{"compound": "α-cristobalite SiO2(101) with 4.9 single silanols per nm²", "system": "band of the Si-O stretch of OH bonded to Si (one mode per cell) at the reacting site after the step O-Hf(C5H5)(NMe2)(OH)* + H2O → O-Hf(C5H5)(OH)2* + HNMe2 (earlier: HfCp(NMe2)3 binds at O-H and loses NMe2 as HNMe2, then H2O replaces the grafted group's NMe2 with OH, releasing HNMe2), 1.6 nm² cell", "method": "r²SCAN+rVV10", "remark": "such values missed their lab check in r2SCAN+rVV10; the product may have lower forms", "harmonic wavenumber [cm-1]": 949, "harmonic vibrational frequency upon H-to-D isotopic substitution [cm-1]": 948}